First-principles data

According to r²SCAN+rVV10, a surface Ti atom (bonded to H and 5 N; level with the adsorbate-free surface's top heavy atom) beside the adsorbed product of the step NH3 → NH2* + H* (NH3 dissociates at a bond to H) on clean TiN(100) slab (coverage 0.86 per nm²) (remark: the program warned about the relaxation's electronic state; the product may have lower forms) has a length of the Ti–H bond of 1.77 angstrom, a minimum bond distance r$_{min}$(Ti–N) of 2.12 angstrom and a longest Ti–N bond of 2.21 angstrom.